Calculated properties

O vacancy plus added NH near the interface between amorphous HfO₂ and the amorphous In₂O₃ beneath it, depth in a-HfO₂ = 5.4 Å, relative to interface 1; HISS (remark: one site in one model; a metastable level in HSE06; the passivant doesn't stay bonded at the defect; a nearby site is lower; a lower state of another sort isn't counted; includes a wider rearrangement of the stack; the same calculation in HSE06 missed its lab check); defect level (+3/+2) above EV of a-In₂O₃: 1.90 eV; defect level (+2/+1) above EV of a-In₂O₃: 2.44 eV
Mo at the fcc Ir Σ5 (210)[001] symmetric tilt GB, one impurity atom per 0.83 nm²; RPBE (remark: the same calculation in r2SCAN missed its lab check); impurity segregation energy from substitutional solution in bulk iridium, energetically most favourable site (negative if bound): -0.08 eV
F-covered Ru(0001) (1.0 F atoms per nm² on the terrace), etch step *RuO3 + *F → RuO3F(g) (the Ru is an adatom, and takes F from the terrace), surface area of 1.01 nm² per cell; r2SCAN+rVV10 (remark: not checked against measurements; other bonds change too; the open-shell product is less sure); ΔE_rxn (to separated products): 6.06 eV
gaseous Ta(NEt)Br3, name: tribromo(ethylimido)tantalum; ωB97M-V without VV10//ωB97X-D3(BJ) (remark: not checked against measurements); average static electronic dipole polarizability: 20.8 Å3
amorphous InGaZnO4 of low density (4.75 g/cm³), Zn atom (bonded to 4 O at 1.88 to 2.06 Å), defect-free, quenched sample 8; DFT (r2SCAN) (remark: such values missed their lab check; a learned potential made the glass); nuclear quadrupole coupling constant C_Q of ⁶⁷Zn: 28.7 MHz; η (EFG): 0.58
gas-phase dissociative electron attachment e⁻ + AlH2(NEt2) → AlH(NEt2) + H⁻; B2GP-PLYP-D3(BJ)//ωB97X-D3(BJ) (remark: not checked against measurements); thermodynamic threshold (T = 0 K): 3.06 eV
[Fe(C₂H₃O₂)₂(H₂O)₄]+ in aqueous media, octahedral, sextet, ligand bound by 2 carboxyl O; ligand, in any protonation state: acetate; B3LYP-D4/C-PCM with no outer waters; O–H bond length of the H with the most positive partial charge: 0.973 Å; vibrational zero-point energy: 525.7 kJ mol⁻¹; ligancy of Fe: 6
amorphous In₂O₃, O atom (bonded to 3 In; to 4 In without the defect; 2.84 Å from the defect) at an O vacancy holding one H (charge -1; as H on metal; the missing O was bonded to 3 In; nearest metals In at 1.8 Å, In at 1.9 Å, In at 2.2 Å, In at 3.5 Å and In at 3.5 Å); DFT (r2SCAN) (remark: not checked against measurements; a learned potential made the glass; it may ionize in a larger cell; metals trap two of the electrons, and in HSE06 such forms are almost never as stable as charge +1; without the cell's charged background, about 0.2 eV higher per unit of positive charge; with the core hole its sign may differ); initial-state O 1s binding energy relative to the average for oxygen in the defect-free film: 0.02 eV; ΔEB(O 1s, initial state) with respect to the same site in the defect-free cell: -0.06 eV
gaseous SnCl2(C2H4), name: dichloro(ethylene)tin; ωB97X-D3(BJ); zero-point energy: 1.512 eV
SiHCl₃ + SiH₂Cl₂ → SiCl₄ + SiH₃Cl (gas-phase ligand exchange); CCSD(T)//ωB97X-D3(BJ) (remark: not checked against measurements); activation enthalpy ΔH‡ at 298 K for the singlet pathway from isolated reactants: 195.7 kJ mol⁻¹
an isolated pair of neutral Lu and Au atoms, lowest electronic state found, relative to the separate atoms; scalar-relativistic PBE0 (remark: not checked against measurements); pair potential V(r) at r = 0.45 Å: 7432.7 eV; pair potential V(r) at r = 0.5 Å: 5229.3 eV; pair potential V(r) at r = 0.6 Å: 2646.1 eV; pair potential V(r) at r = 0.7 Å: 1441.5 eV; pair potential V(r) at r = 0.8 Å: 820.8 eV; pair potential V(r) at r = 0.9 Å: 481.4 eV
the reaction Al(CH3CH(CH2)CH3)2* + TiF4* → Al(CH3CH(CH2)CH3)2F* + TiF3* on Al-terminated γ-TiAl(110); RPBE//rev-vdW-DF2 (remark: this method puts whole depositions too far uphill; may include the slab's own magnetism); surface reaction energy ΔE, each adsorbate in its own cell: 0.38 eV
gas-phase reaction HfPh(NMe2)3 → Hf(NMe2)3 + Ph; a collision-limit estimate on PBE0-D3(BJ) (remark: not checked against measurements); upper limit of log10 k∞ (k∞ in s⁻¹) at 200 °C: -21.4; upper limit of log10 k∞ (k∞ in s⁻¹) at 300 °C: -14.3; upper limit of log10 k∞ (k∞ in s⁻¹) at 400 °C: -9.3
surface reaction Al(CH₃CH(CH₂)CH₃)3F(ads) → Al(CH₃CH(CH₂)CH₃)3(ads) + F(ads) on RuAl(100) with Al termination; rev-vdW-DF2 (remark: this method puts whole depositions too far uphill); surface reaction energy ΔE, each adsorbate in its own cell: 0.49 eV
gaseous YI⁻, doublet, anion of: yttrium monoiodide; ωB97X-D3(BJ); Hirshfeld charge on Y: -0.56 e; Hirshfeld charge on I: -0.44 e; Hirshfeld atomic spin population of yttrium: 0.98; Hirshfeld atomic spin population of iodine: 0.02
lithium substituting for zinc at the 180-degree domain wall on (112̄0) in wurtzite ZnO, wall: armchair IDB, defect charge: -1, wall area per defect: 116 Å²; r2SCAN+rVV10 (remark: not checked against measurements; uncorrected for its images' field, which can attract the wall); defect–domain-wall binding energy (positive = attractive): 0.024 eV; unsigned energy difference of the defect between the two domains: 0.000 eV
reaction Ru(acac)2(CO)2(g) + 1/2 Si2H6(g) → RuSi(s) + 2 CH3CHO(g) + 2 C2H4(g) + 4 CO(g) + 1/2 H2(g), acac: acetylacetonate; ωB97M-V with measured sublimation enthalpies and rev-vdW-DF2's formation energy of the solid (remark: this method missed its lab check); 298 K reaction enthalpy: 2.70 eV
self-supporting (011)-cut sheet of orthorhombic HfO₂ (polar space group Pmn2_1, No. 31) made up of 8 layers of cations, hkl for a 3.4 × 5.1 × 3.8 Å cell, adsorbate-free, P+ and P− faces assigned as cut; r2SCAN+rVV10 (remark: not checked against measurements; the film left that phase as it relaxed, and what it became depends on the search; the phase may yet survive in DFT; a lower form may have been missed); interlayer spacing between cation layers 7 and 8 (numbered from the positively polarized surface): 3.157 Å
*NHN → *NH + *N over Mo(110); RPBE//rev-vdW-DF2; activation energy from the adsorbed reactant: 0.33 eV
(Al, Y)-codoped Hf₀.₅Zr₀.₅O₂ in the antipolar Pbca structure (6.25% and 6.25% cation substitution, respectively, with compensating vacancies at 3.12% of O sites), σ = 0, single SQS configuration, Hf₁₄Zr₁₄Al₂Y₂O₆₂; r2SCAN+rVV10; cell volume per cation: 33.21 Å3
N vacancy in a stack of monoclinic HfO2(010) between TiN(001) electrodes with 7.5 more O per nm², in the electrode, 4.4 Å from interface 1, coordinated by 6 Ti, 9.4×10¹³ cm⁻²; DFT (PBEsol) (remark: one site in one model; not checked against measurements); E_f(EF,electrode) relative to molecular N₂: 2.78 eV
ZB AlN containing 4.17% calcium and 4.17% silicon (cation basis), σ = 0, single SQS configuration, Al₄₄Ca₂Si₂N₄₈; DFT (LDA) (remark: not checked against measurements); lattice constant a: 4.367 Å
ZB AlN containing 8.33% zinc and 8.33% titanium (cation basis), σ = 0, single SQS configuration, Al₄₀Zn₄Ti₄N₄₈; r2SCAN+rVV10; cell volume per cation: 21.31 Å3
AlMe2(OiPr) adsorbed on bare Rh(111), coverage 1.01 per nm², intact; r2SCAN+rVV10 (remark: this method missed its lab check; partly dissociated, with a bond stretched by over 18%; counts from the monomer, though the vapour can be largely dimers; at best metastable, as a reacted form is lower in r2SCAN+rVV10); E_ads (negative for stable adsorption): -2.75 eV